With PBE+D3, we obtain for hexagonal SnGe (P6₃mc) a ΔE_f of 0.06 eV/atom.
Calculations on monoclinic Sn₂Pb₆Se₅Te₃ (Pm) with DFT-PBE (remark: doubtful: it includes the strain energy of another functional's geometry) yield a ΔE_f of -0.46 eV/atom.
Calculations on rhombohedral Pt₃CuAl₄ (R3) with DFT (r2SCAN) yield a ΔE_f of -0.91 eV/atom.
With SevenNet-l3i5 (machine-learned potential), we obtain for L12 PtAu3 (Pm-3m) a ΔE_f of 0.04 eV/atom.